crystal, system, method, d_min(B-Rh) [Å], B solute Bader net charge [e], normal expansion relative to the clean grain boundary [Å]
boron at the Σ5 [001](210) symmetrical tilt grain boundary in fcc rhodium, "interstitial solute, 1.24×10¹⁴ atoms/cm²", r²SCAN, 2.05, 0.25, 0.07